DFT results

HISS predicts that N_O near the a-HfO2/a-InGaZn4O7 interface (interface 2, depth 2.9 Å into a-InGaZn4O7, CN(Ga) = 1, CN(Zn) = 3) (remark: one site in one model; a metastable level in HSE06; the same calculation in HSE06 missed its lab check) has an ε(0/-1) − E_VBM, a-InGaZn4O7 of 2.29 eV.

HISS gives an O vacancy with 2 neighboring O replaced by 2 N, near the a-Al2O3/a-InGaZn4O7 interface (distance from interface 1 into the amorphous Al2O3: 0.1 Å) (remark: one site in one model; a metastable level in HSE06; involves a charge at which two N have bonded as N2 or its anion; the defect moves or rebonds away from this site; includes a wider rearrangement of the stack; the same calculation in HSE06 missed its lab check) an ε(+3/+2) − E_VBM, a-InGaZn4O7 of 2.53 eV and an ε(+2/+1) − E_VBM, a-InGaZn4O7 of 3.26 eV.